We ran PBEsol on tetragonal Rh2 Ru4 Ta1 Ti1 [P4/mmm] (remark: without LO-TO splitting) and found that its highest Γ-point phonon frequency is 232 cm-1. We ran SOGGA on AuAg2Sn [C2/m] and found that its calculated E_gap is 0.00 eV. When orthorhombic Cl5 Cs1 Mg1 Rb2 [Immm] is calculated with PBEsol, the bulk modulus K is 20 GPa. When InCu2Sn4 [R-3m] is calculated with SevenNet-0 (machine-learned potential), the formation energy from the elements is 0.02 eV per atom. We ran HSE06 on rhombohedral Ag1 Ba2 F1 O2 [R-3m] and found that its calculated E_gap is 4.10 eV. We ran r²SCAN on tetragonal gallium(III) phosphide [I4mm] and found that its ρ_calc is 4.652 g cm⁻³, its mean NN distance is 2.376 Å, its lattice parameter a is 3.432 Å, its cell parameter along the c axis is 6.105 Å and its mean distance between the gallium site and the 5 closest atoms is 2.490 Å. Measurements on GaP (F-43m) find a density of 4.13 g/cm³ (theoretical density). When D022 MoNi3 [I4/mmm] is calculated with HSE06, the formation energy from the elements is 0.11 eV per atom. When Mg3SSe2 [Immm] is calculated with GLLB-SC, the calculated E_g^dir is 4.245 eV. We ran r2SCAN+D3(BJ)-ATM on tetragonal Ag1 Al1 Zr1 [I4mm] and found that its cell volume per atom is 18.0 A^3/atom. When rhombohedral ordered Sn0.25Si0.75 [R-3m] is calculated with PBEsol (remark: doubtful: the gap is so narrow that the bands may be crossed or inverted), the calculated E_g^dir is 0.237 eV. We ran PBEsol on trigonal Ca2 F6 Sr1 [P-31m] (+1.6% biaxial strain in the (0001) plane) and found that its calculated E_g^dir is 6.590 eV. We ran r2SCAN+SOC on rhombohedral Ga1 La4 Mg3 [R-3m] (+3% uniaxial strain along [1-100]) and found that its calculated E_gap is 0.00 eV.